| Crystal | Symmetry | Case | Method | Remark | Minimum principal component of the elastic dipole tensor for q = 0 (positive = expansive) [eV] | Median of the three elastic dipole tensor eigenvalues for the defect with charge 0 (positive when the crystal tends to expand) [eV] | Maximum eigenvalue of the elastic dipole tensor Pij for q = 0 (positive = expansive) [eV] |
|---|---|---|---|---|---|---|---|
| wurtzite GaN | P63mc | interstitial Pt, in its lowest form at each charge | r2SCAN | not checked against measurements | 24.7 | 25.0 | 35.3 |